{"compound": "polar orthorhombic HfO₂ (space group 29) with cation-site In at 6.25% and compensating O vacancies on 1.56% of the O sublattice", "system": "(111) film at 0% biaxial strain, one quasi-random Hf30In2O63 cell, uniform polarization reversal with oxygen crossing the cation planes, through Pbcm", "method": "r2SCAN", "remark": "the same calculation in r2SCAN+rVV10 missed its lab check; real films switch at far lower fields", "Ec,int from the path's maximum slope, forward direction [MV/cm]": 20.6, "intrinsic coercive field for backward switching, from the steepest slope of the energy path [MV/cm]": 19.6}
{"compound": "polar orthorhombic Hf₀.₂₅Zr₀.₇₅O₂ (space group 29) with cation-site Ga at 6.25% and compensating O vacancies on 1.56% of the O sublattice", "system": "stress-free, one quasi-random Zr23Hf7Ga2O63 cell, uniform polarization reversal with the polar and spacer layers swapping roles", "method": "r2SCAN", "remark": "the same calculation in r2SCAN+rVV10 missed its lab check; real films switch at far lower fields", "Ec,int from the path's maximum slope, forward direction [MV/cm]": 6.1, "intrinsic coercive field for backward switching, from the steepest slope of the energy path [MV/cm]": 4.0}
{"compound": "polar orthorhombic (Pca21) HfO2 with Sc on 6.25% of the cation sites and compensating vacancies on 1.56% of the O sites", "system": "(111) film at +2% biaxial strain, one quasi-random Hf30Sc2O63 cell, uniform polarization reversal with the polar and spacer layers swapping roles", "method": "r2SCAN+rVV10", "remark": "this method missed its lab check; another path to the same state is lower; real films switch at far lower fields", "Ec,int from the path's maximum slope, forward direction [MV/cm]": 15.4, "intrinsic coercive field for backward switching, from the steepest slope of the energy path [MV/cm]": 15.2}
{"compound": "wurtzite GaN with 8.33% Ca and 4.17% Nb on the cation sublattice", "system": "stress-free, one quasi-random Ga42Ca4Nb2N48 cell, uniform polarization reversal through the layered hexagonal structure", "method": "LDA", "remark": "the same calculation in r2SCAN+rVV10 missed its lab check; real films switch at far lower fields", "Ec,int from the path's maximum slope, forward direction [MV/cm]": 31.9, "intrinsic coercive field for backward switching, from the steepest slope of the energy path [MV/cm]": 33.0}
{"compound": "polar orthorhombic (Pca21) ZrO2 with Sc on 12.5% of the cation sites and compensating vacancies on 3.12% of the O sites", "system": "(001) film at -2% biaxial strain, one quasi-random Zr28Sc4O62 cell, uniform polarization reversal through the tetragonal structure", "method": "r2SCAN+rVV10", "remark": "this method missed its lab check; the polar phase is strongly distorted; the path passes a structure below both polar states; real films switch at far lower fields", "Ec,int from the path's maximum slope, forward direction [MV/cm]": 8.5, "intrinsic coercive field for backward switching, from the steepest slope of the energy path [MV/cm]": 7.2}
{"compound": "wurtzite ZnO with Be on 8.33% of the cation sites", "system": "(0001) film at 0% biaxial strain, one quasi-random Zn44Be4O48 cell, uniform polarization reversal through the layered hexagonal structure", "method": "PBEsol", "remark": "the same calculation in r2SCAN+rVV10 missed its lab check; real films switch at far lower fields", "Ec,int from the path's maximum slope, forward direction [MV/cm]": 29.9, "intrinsic coercive field for backward switching, from the steepest slope of the energy path [MV/cm]": 30.1}
{"compound": "Ce-substituted Pca2₁ Hf₀.₅Zr₀.₅O₂, 12.5% of cation sites", "system": "(111) film at 0% biaxial strain, one quasi-random Hf14Zr14Ce4O64 cell, uniform polarization reversal through the tetragonal structure", "method": "PBEsol", "remark": "the same calculation in r2SCAN+rVV10 missed its lab check; real films switch at far lower fields", "Ec,int from the path's maximum slope, forward direction [MV/cm]": 9.6, "intrinsic coercive field for backward switching, from the steepest slope of the energy path [MV/cm]": 9.2}
{"compound": "wurtzite GaN with 33.3% Gd on the cation sublattice", "system": "(0001) film at +2% biaxial strain, one quasi-random Ga32Gd16N48 cell, uniform polarization reversal through the layered hexagonal structure", "method": "r2SCAN+rVV10", "remark": "this method missed its lab check; real films switch at far lower fields", "Ec,int from the path's maximum slope, forward direction [MV/cm]": 25.6, "intrinsic coercive field for backward switching, from the steepest slope of the energy path [MV/cm]": 26.0}